{"compound": "PdYGe2", "space_group": "C2/m", "system": "Ni dopant on a Pd site (Ni_Pd), 1 in 8", "method": "DFT-r2SCAN", "mean distance from the doped site to its 5 nearest neighbours [Å]": 2.393}
{"compound": "Al5GaP3Sb3", "space_group": "Pm", "system": "Cd dopant on an Al site (Cd_Al) (site 4 of 5), 1 in 20", "method": "DFT-HSE06", "calculated widest gap near the Fermi level [eV]": 0.926, "calculated gap between filled and empty levels [eV]": 0.000}
{"compound": "Ta2Nb5N7", "space_group": "P-6m2", "method": "DFT-HSE06", "calculated gap between filled and empty levels [eV]": 0.000}
{"compound": "SnCuAu2", "space_group": "R3m", "system": "Zn dopant on an Au site (Zn_Au) (11-fold site), 6.25% Zn", "method": "TM", "density of states within about 0.4 eV of the Fermi level [states/eV per atom]": 0.336}